First-principles data

At the hybrid DFT (HSE06) level, an O vacancy next to 2 substitutional Y on 2 Hf sites near the amorphous SiO2/monoclinic HfO2(001) interface (interface 1, 0.2 Å deep in the monoclinic HfO2) (remark: one site in one model; shallow levels aren't counted; the defect moves or rebonds away from this site) shows a favoured charge state with the Fermi level at the valence band edge of monoclinic HfO2 of 2 e and a charge state of lowest formation energy, Fermi level at the CBM of monoclinic HfO2 of -2 e.